| Crystal | Space group | Case | Theory | Remark | Result |
|---|---|---|---|---|---|
| monoclinic InGa3AlN5 | Cm | uniaxial strain ε = +1% along [100] | PBE | doubtful | hole mass (harmonic mean over directions) 0.367 m_e |
| Hf2ZrSnSe8 | I-42m | - | r2SCAN | - | hole mass (harmonic mean over directions) 0.494 m_e |
| rhombohedral La4Zr3O12 | R-3 | (0001)-plane biaxial strain: +0.5% | SCAN | - | hole mass (harmonic mean over directions) 1.171 m_e |
| rhombohedral Li8HfO6 | R-3 | - | TASK | - | hole mass (harmonic mean over directions) 1.501 m_e |
| tetragonal Mg4SSeTe2 | I4/mmm | - | LDA | - | hole mass (harmonic mean over directions) 0.514 m_e |
| ScGe2SbTe5 | P3m1 | +2.25% shear strain between [11-20] and [0001] | LDA | - | hole mass (harmonic mean over directions) 0.111 m_e |
| trigonal Pb2CdSeTe2 | P-3m1 | - | PBE | doubtful: the gap is so narrow that the bands may be inverted | hole mass (harmonic mean over directions) 0.464 m_e |
| monoclinic Sn3S4Se2 | Cm | - | PBE+D3(BJ) | - | hole mass (harmonic mean over directions) 1.112 m_e |
| Cd7S6Se | R3m | -1.5% biaxial strain in the (0001) plane | PBE | - | hole mass (harmonic mean over directions) 0.371 m_e; energy relative to the unstrained cell 3.932 meV/atom; mean in-plane stress, positive in tension -1.405 GPa |
| NaLiSe | F-43m | -2.25% biaxial strain in the (001) plane, other dimensions held | LDA | - | hole mass (harmonic mean over directions) 0.646 m_e; energy relative to the unstrained cell 5.530 meV/atom; mean in-plane stress, positive in tension -1.901 GPa |
| monoclinic Mg5Zn2O7 | C2/m | uniaxial strain ε = +4.5% along [010] | r2SCAN | - | hole mass (harmonic mean over directions) 2.124 m_e; energy relative to the unstrained cell 11.33 meV/atom; uniaxial stress, positive in tension 7.969 GPa |
| rhombohedral Y2ScInN4 | R-3m | (10-10) biaxial strain, ε∥ = +3%, ε⊥ = 0 | PBE | - | hole mass (harmonic mean over directions) 0.448 m_e; energy relative to the unstrained cell 27.88 meV/atom; mean in-plane stress, positive in tension 10.48 GPa |
| monoclinic MgCd3Zn3O7 | Cm | uniaxial strain ε = +1.6% along [001] | PBE | - | hole mass (harmonic mean over directions) 0.263 m_e; energy relative to the unstrained cell 1.325 meV/atom; uniaxial stress, positive in tension 2.078 GPa |
| B2AlP2Sb | P3m1 | - | PBE | - | hole mass (harmonic mean over directions) 0.278 m_e; shear modulus (Hill average) 70.27 GPa; Young's modulus (Hill average) 170.6 GPa; elastic constant C11 195.7 GPa; elastic constant C12 45.72 GPa |
| monoclinic GaAl2PAs2 | Cm | - | AM05 | - | hole mass (harmonic mean over directions) 0.228 m_e |
| cubic ordered Al0.25Ga0.75N | P-43m | in the unit cell of Sc3AlN4 | PBEsol | - | hole mass (harmonic mean over directions) 0.296 m_e |